When the Ti-O pair (Ti on Mo's site and interstitial O) in Mo (Im-3m) (108-site supercell, 1.87 Å apart, sharing 4 host neighbours, O beside 5 Mo) is calculated with r2SCAN meta-GGA, the shortest O-Mo interatomic distance is 1.95 angstrom.